hexagonal NbMoN₂ (space group #194), (11-20) surface, 4.3 Å film by DFT-LDA => electronic density of states near the Fermi level (within about 0.2 eV) 0.885 states/eV per atom